Calculated properties

According to LAK on r2SCAN geometries, a Zn atom (bonded to 4 O; 3.97 Å from the defect) at an O vacancy (charge 0; the missing O was bonded to 1 Ga and 2 Zn; nearest metals Zn at 1.6 Å, Zn at 1.6 Å, Ga at 1.6 Å, Zn at 3.3 Å and Zn at 3.4 Å) in amorphous Ga-Zn oxide (Ga:Zn = 1:2) (remark: such values missed their lab check; a learned potential made the glass) has an electric quadrupole interaction constant C_Q(⁶⁷Zn) of -27.6 MHz. At the BEEF-vdW on rev-vdW-DF2 geometries level, an ordered monolayer of the sulfonic acid C8H18O3S (R-SO3H → RSO3* + H*, R = octyl, H* on a surface anion) on bare RuO2(110) surface (remark: this kind of calculation missed its lab check; r2SCAN+rVV10's magnetism here may be an artefact; at one density or more, not every molecule is bonded to the surface; at one density or more, protons moved, so the layer isn't quite the equation's product; at one density or more, without spin, though the layer may be magnetic) shows a packing density with the lowest energy per molecule among 2.55, 3.4 and 5.1 of 2.55 molecules/nm². At the r²SCAN level, the complex formed by a N atom occupying a P lattice site and a Si atom occupying a Ga lattice site in zinc-blende GaP in F-43m, No. 216 (charge -1, Cs symmetry, local vibrational mode: the 3rd highest of 8, in a phonon gap) (remark: its lab check passed, but had no case like this) shows a harmonic frequency ω of 319 cm⁻¹, a harmonic wavenumber for a supercell of 64 lattice sites with single-k-point sampling of 320 cm⁻¹, an ω_harm (defect ²⁸Si → ³⁰Si) of 317 cm⁻¹ and a localised-mode wavenumber in the harmonic approximation for ¹⁵N rather than ¹⁴N on the defect's N site of 318 cm⁻¹. At the HSE06 ΔSCF on r2SCAN+rVV10 geometries level, a surface O atom (bonded to Zr, and to Al of the adsorbate; accepting an H bond from O; 0.3 Å above the adsorbate-free surface's top heavy atom) beside the adsorbed product of the step O-H* + AlMe2Cl → O-AlMeCl* + CH4 on hydroxylated m-ZrO2(-111) slab with 4.5 bridge-bonded OH per nm² of surface (coverage 0.75 per nm²) (remark: its lab check passed, but had no case like this; the product may have lower forms) shows an O 1s core ionization energy (relative to the vacuum level of the surface with no adsorbate, calibrated using one experimental peak) of 534.04 eV and a ΔBE(O 1s) vs. the substrate peak of -0.59 eV. According to HSE, Si on Hf's site next to interstitial H in HfSiO4 in I41/amd (in its lowest form at each charge) (remark: not checked against measurements) has a relaxation volume of the defect with charge +1, electron chemical potential at the VBM of -5.3 Å3, a relaxation volume for q = +1, EF at the CBM of -1.3 Å3, a dE_f/dε_∥ ((001) biaxial strain, tension positive, charge state +1, EF = E_VBM) of 278 meV/%, a rate of change of the formation energy with uniaxial-stress tensile strain along [100], q = +1, Fermi energy at the valence band edge, lowest value over orientations of 53 meV/% and an upper limit over orientations of the formation energy vs. tensile strain slope, uniaxial stress along [100], charge +1, Fermi energy at the valence band edge of 212 meV/%. According to LDA on r2SCAN+rVV10 geometries, an orthorhombic (Pca2_1) Hf0.5Zr0.5O2(001) ferroelectric capacitor with Mo(110) electrodes at zero bias (8 cation planes thick, ordered alloy, bcc Mo strained to fit the film, single domain, polarization counted from cubic fluorite, with Ge in place of all the outermost cations at its top interface, polarized toward the top interface) (remark: not checked against measurements; an interface reacted) has an out-of-plane internal field E_int in the film (positive if parallel to the polarization) of -2.1 MV/cm. According to ωB97X-D3(BJ), gaseous NbF5(OMe2)⁻ (doublet, anion of: (dimethyl ether)pentafluoroniobium) has a highest Hirshfeld spin population among the fluorine atoms of 0.05 and a Hirshfeld spin population on the dimethyl ether ligand of 0.03. According to r²SCAN, an In atom (bonded to 5 O; to 6 O without the defect; 2.50 Å from the defect) at an O vacancy holding two H (charge +2; as one H on metal and a hydroxyl; the missing O was bonded to 2 In and 1 Zn; nearest metals Zn at 1.9 Å, In at 2.3 Å, In at 2.5 Å, Zn at 2.7 Å and In at 3.4 Å) in In-Zn-O in the amorphous phase (In:Zn at. ratio 5:1) (remark: not checked against measurements; a learned potential made the glass; without the cell's charged background, about 0.2 eV higher per unit of positive charge; with the core hole its sign may differ) has an initial-state In 1s core-level binding energy shift relative to the In average in the defect-free film of -0.07 eV and a change in the atom's initial-state In 1s binding energy on introducing the defect of 0.40 eV. At the r2SCAN-D4/SMD//B3LYP-D4 level, the conversion of Ga(OH)2(OGaCl2(H2O))(H2O) into GaCl2(OOH)(H2O) and Ga(OH)3(H2O) by reaction with H2O2 in water (undissociated molecules at 1 mol/L in pure water, no explicit solvent) (remark: checked against only a few measurements) shows a reaction Gibbs energy ΔrG at 25 °C of 54.6 kJ/mol. At the PBEsol at r2SCAN's lattice level, the complex formed by a C atom occupying an O lattice site and a La atom occupying a Hf lattice site in monoclinic HfO2 (charge -1, at a 4-fold site of O, C1 symmetry) shows a C–O bond length at the defect of 1.552 Å. At the PBEsol on rescaled r2SCAN geometries level, the V_Si–C complex in Ti5Si3 in P63/mcm, No. 193 (C next to 6 Ti) (remark: not checked against measurements) shows an Eb of interstitial C to the vacancy (no ZPE, Eb > 0 for attraction) of 0.23 eV and an energy released when the vacancy captures an interstitial C atom (positive if exothermic, with r²SCAN zero-point correction) of 0.23 eV. At the LAK on r2SCAN geometries level, an H atom (of a hydroxyl; nearest O at 0.977 and 2.20 Å; its O has Ga at 1.90 Å (which has 5 O), In at 2.22 Å (6 O), In at 2.54 Å (4 O)) at interstitial H (charge -1; as a hydroxyl; nearest metals Ga at 2.3 Å, In at 2.7 Å, In at 2.8 Å, In at 3.1 Å and Ga at 3.2 Å) in amorphous multicomponent oxide with In, Ga and Zn cations in a mole ratio of 2:3:1 (remark: such values missed their lab check, which had only other elements; a learned potential made the glass; it may ionize in a larger cell; metals trap two of the electrons, and in HSE06 such forms are almost never as stable as charge +1) shows a quadrupolar coupling C_Q(²H) of 0.263 MHz and a quadrupolar asymmetry parameter ηQ of 0.07. At the B3LYP-D4/C-PCM with no outer waters level, Mn(C2H7O7P2)(H2O)4⁺ (aq) (octahedral, sextet, ligand bound by 2 phosphoryl O, protonated at alcohol O and phosphoryl O ×3; ligand, in any protonation state: 1-hydroxyethane-1,1-diphosphonate) shows a minimum Mn–O_phosphoryl distance of 2.140 Å, a longest Mn–phosphoryl O bond length of 2.198 Å and a Mn–O(water) bond distance of 2.224 Å. According to CCSD(T)//ωB97X-D3(BJ), the metathesis reaction PtF6 + SiCl4 → PtClF5 + SiCl3F in the gas phase (remark: not checked against measurements; strong spin-orbit coupling is left out) has a ΔH_rxn at 298 K of -136.8 kJ/mol. According to GGA-PBEsol, Mg-alloyed rock-salt SrO containing 2 Mg in place of Sr per 16 formula units (one quasi-random cell, stress-free, space group Cm, pseudocubic axes a ≤ b ≤ c, single domain at 0 K and fixed strain) (remark: the same calculation in r2SCAN+rVV10 missed its lab check; a very soft mode makes the permittivity uncertain along one axis; the cell is polar, so this may be a frozen ferroelectric's response) has an isotropic average of the static dielectric tensor of 35.4, a total (electronic + ionic) dielectric constant along a of 67.1, a static permittivity εb of 19.5 and a total (ionic + electronic) dielectric constant in the c direction of 19.5. According to PBE0-D4//rev-vdW-DF2, solid Ta2(OiPr)8(OMe)2 (molecular crystal, space group P-1, 1 formula unit per primitive cell) (remark: the same calculation in rev-vdW-DF2 missed its lab check on differences between like compounds; melting and decomposition are ignored; this method overstates metal-organics' vapor pressures, on average over tenfold; a very soft mode may overstate the entropy and pressure) has a log10 of the 25 °C saturation vapor pressure in Pa of -1.7.